Calculated properties

YCoZnAl2 (No. 107) by GGA-PBEsol (remark: without LO-TO splitting) -> top zone-centre optical mode 346 cm^-1
Cu3AsS4 (No. 215), +2.4% biaxial strain in the (001) plane by PET-OMAD-S (machine-learned potential) -> frequency of the lowest Γ-point optical mode (negative values denote imaginary frequencies) 75.13 cm^-1